DFT results

compound, space group, case, functional, remark, result
C19H13BrO3S, P-1, -, r2SCAN+rVV10, -, ΔHf -0.11 eV/atom
AlPS4, P-42c, interstitial S, r2SCAN+rVV10 with HSE06 band edges, -, full width at half maximum of the emission band at 300 K for hole capture at charge -2 0.44 eV
MgO4V2, I4_1/a, "(101) facet, top layer half a plane of V, then Mg", r2SCAN+U, -, γ_surf 1.80 J/m2
Ruddlesden-Popper FeO4Sr2, -, "(110) facet, top layer half a plane of O, then Sr2FeO2", r2SCAN meta-GGA, -, average surface stress (fxx + fyy)/2 (positive in tension) 0.6 N/m
CaCuN, P4_2/mmc, "Mg at the Cu position, in the growth limit that most favours this defect", r2SCAN with HSE06 band edges, further charges may be stable, defect formation energy at mid-gap 0.70 eV
double perovskite IrNaNd2O6, -, "(001) facet, top layer 2 O, then NaIr, from the bulk band edges", HSE06 hybrid DFT, 4f levels left out, E_vac − E_CBM 4.20 eV
hexagonal barium titanium selenide, -, "(11-20) facet, top layer half a plane of Se, then BaTiSe", r2SCAN+rVV10, -, γ_surf 0.52 J/m2
antiperovskite AlCGd3, -, "neutral missing Al atom, Al-rich growth conditions", r2SCAN meta-GGA, -, energy of formation with atoms fixed at their unrelaxed positions 2.80 eV; change in total magnetization 0.7 Bohr magnetons